DFT results

Ga₂Mg₆N (Fm-3m) by HSE12s => calculated band-gap energy 0.00 eV
Au₂MgS₄ (I4₁/a) by LDA => calculated band-gap energy 0.70 eV
W₃V₂Zr₂ (R-3m) by r2SCAN+D3(BJ) => calculated band-gap energy 0.00 eV
GaInSSe (R3m), -3% (0001) biaxial strain by HSEsol => calculated band-gap energy 1.86 eV